First-principles data

Within r²SCAN, a (010)-oriented monoclinic Bi2AgSe3Cl surface (P21/m, no. 11) (8.2 Å film) is found to have a VBM depth below vacuum of 5.29 eV.
A (001)-oriented surface of spodumene (AlLiSi2O6) (4.9 Å film) was studied in HSE06, where its VBM depth below vacuum equals 7.35 eV.
Within r²SCAN, the (010) surface of SrAgVTe3 (P21/m) (8.4 Å film) is found to have a VBM depth below vacuum of 4.43 eV.
a (110)-oriented orthorhombic ZrCuTlSe3 surface (Cmcm, no. 63) (11.0 Å film) was studied in PBEsol, where its VBM depth below vacuum equals 5.10 eV.
The (11-20) surface of ZnAlAsSe (R3m) (6.0 Å film) was studied in PBEsol, where its VBM depth below vacuum equals 5.56 eV.
Within LDA, the (100) surface of Li2HgSiSe4 (I-42m) (8.6 Å film) is found to have a VBM depth below vacuum of 4.73 eV.
Within HSE06, Ti substituting for Cr in a sheet of CrI3 (1 in 8) is found to have a VBM depth below vacuum of 6.48 eV.
a (010)-oriented monoclinic CuCsAs surface (C2/m, no. 12) (4.1 Å film) was studied in r²SCAN, where its VBM depth below vacuum equals 2.95 eV.
A two-dimensional (2D) nanosheet of ordered Sn0.5Ge0.5Bi2Te4 was studied in PBEsol, where its VBM depth below vacuum equals 4.93 eV.
a (11-20)-oriented rhombohedral ordered In0.6Ga0.4P0.4Sb0.6 surface (R3m, no. 160) (8.6 Å film) was studied in HSE06, where its VBM depth below vacuum equals 5.12 eV.
a (001)-oriented tetragonal rubidium perrhenate surface (I41/a, no. 88) (13.0 Å film) was studied in N12-SX, where its VBM depth below vacuum equals 8.71 eV.
Within HSEsol, a (11-20)-oriented trigonal Cd2MgSe2Te surface (P3m1, no. 156) (8.7 Å film) is found to have a VBM depth below vacuum of 6.18 eV.
A two-dimensional (2D) nanosheet of monoclinic PtTeSe4 (C2/m, no. 12) (2 layers) was studied in EV93, where its VBM depth below vacuum equals 4.73 eV.
a (010)-oriented orthorhombic CdCaBaAs2 surface (Cmc21, no. 36) (8.8 Å film) was studied in BLYP, where its VBM depth below vacuum equals 2.28 eV.
a (11-20)-oriented trigonal BaGeOsO6 surface (P312, no. 149) (7.7 Å film) was studied in r2SCAN+rVV10, where its VBM depth below vacuum equals 5.78 eV.
a (001)-oriented orthorhombic CuKS surface (Pnma, no. 62) (12.4 Å film) was studied in HISS, where its VBM depth below vacuum equals 5.02 eV.
Within r²SCAN, a (11-20)-oriented rhombohedral ordered Mg0.4Cd0.2Zn0.4Se surface (R3m, no. 160) (8.2 Å film) is found to have a VBM depth below vacuum of 6.10 eV.
The (001) surface of RhTaO4 (P2/c) (10.2 Å film) was studied in r²SCAN, where its VBM depth below vacuum equals 6.03 eV.
A (100)-cut slab of CdK2GeSe4 (about 8 Å thick (on the ordered crystal's own axes), with S for the outermost Se) was studied in PBEsol+D3(BJ), where its VBM depth below vacuum equals 5.41 eV.
a (11-20)-oriented rhombohedral ordered PbSe0.5Te0.5 surface (R3m, no. 160) (4.3 Å film) was studied in PBEsol, where its VBM depth below vacuum equals 4.82 eV.
Within r2SCAN+SOC, a (11-20)-oriented rhombohedral CuGeAsS surface (R3m, no. 160) (9.6 Å film) is found to have a VBM depth below vacuum of 5.01 eV.
a (110)-oriented tetragonal Sn2InSb surface (I-42d, no. 122) (4.6 Å film) was studied in mBEEF, where its VBM depth below vacuum equals 4.49 eV.
a (010)-oriented monoclinic Ca5SrSe6 surface (C2/m, no. 12) (18.9 Å film) was studied in PBEsol, where its VBM depth below vacuum equals 4.42 eV.
A sheet of HfVSnS6 (Cm) (2 layers) was studied in HSE06+D3(BJ) (remark: doubtful), where its VBM depth below vacuum equals 6.95 eV.
a (110)-oriented triclinic CuY3O6 surface (P-1, no. 2) (11.5 Å film) was studied in r2SCAN+D3(BJ), where its VBM depth below vacuum equals 5.80 eV.
a (0001)-oriented rhombohedral magnesium zirconate surface (R-3, no. 148) (9.4 Å film) was studied in r²SCAN, where its VBM depth below vacuum equals 5.85 eV.
a (110)-oriented tetragonal TaKN2 surface (I-42d, no. 122) (8.2 Å film) was studied in r²SCAN, where its VBM depth below vacuum equals 3.60 eV.
a (110)-oriented tetragonal PtLa2N2 surface (I4/mmm, no. 139) (10.5 Å film) was studied in r²SCAN, where its VBM depth below vacuum equals 2.78 eV.
a (010)-oriented monoclinic LuH2O2Cl surface (P21/m, no. 11) (5.2 Å film) was studied in PBEsol, where its VBM depth below vacuum equals 7.14 eV.
a (110)-oriented tetragonal zirconium germanate surface (I41/amd, no. 141) (9.5 Å film) was studied in HSE06, where its VBM depth below vacuum equals 8.90 eV.
Within HISS, a (11-20)-oriented rhombohedral SrLi4As2 surface (R-3m, no. 166) (8.7 Å film) is found to have a VBM depth below vacuum of 4.23 eV.
a (100)-oriented orthorhombic Bi2Co2TaSc surface (Pmn21, no. 31) (8.6 Å film) was studied in HLE16, where its VBM depth below vacuum equals 4.53 eV.